First-principles data

Ni$_{3}$Pd$_{3}$Sn$_{2}$ (P2$_{1}$/m, No. 11) (superlattice with 2/2 periodicity) was studied in r2SCAN meta-GGA, where its mean distance from Ni to its 12 nearest neighbours equals 2.693 Å and its mean distance from Pd to its 12 nearest neighbours equals 2.785 Å.